Crystal & Theory & Remark & Calculated gate dielectric bandgap [eV] \\
\hline
a-Nb$_{0.6}$P$_{0.4}$O$_{2.5}$/4H-SiC insulator-semiconductor interface & dielectric-dependent PBE0 & a learned potential made the glass & 5.761 \\
a-Ca$_2$La$_2$O$_5$/silicon insulator-semiconductor interface & dielectric-dependent PBE0 & a learned potential made the glass; this method failed its lab check & 5.055 \\
a-Si$_{0.7}$Sr$_{0.3}$O$_{1.7}$/4H-SiC insulator-semiconductor interface & dielectric-dependent PBE0 & a learned potential made the glass & 7.923 \\
a-P$_{0.9}$Ta$_{0.1}$O$_{2.5}$/indium phosphide insulator-semiconductor interface & dielectric-dependent PBE0 & a learned potential made the glass; this method failed its lab check & 8.407 \\
a-Mg$_{0.6}$Ga$_{0.4}$O$_{1.2}$/gallium nitride insulator-semiconductor interface & dielectric-dependent PBE0 & a learned potential made the glass & 5.315 \\
amorphous GeZnO3 on 4H-SiC & dielectric-dependent PBE0 & a learned potential made the glass & 4.816 \\
amorphous TiO2 on monolayer MoSe2 & dielectric-dependent PBE0 & a learned potential made the glass; this method failed its lab check & 4.660 \\
a-Y$_{0.6}$Si$_{0.4}$O$_{1.24}$N$_{0.31}$/4H-SiC insulator-semiconductor interface & dielectric-dependent PBE0 & a learned potential made the glass & 5.490 \\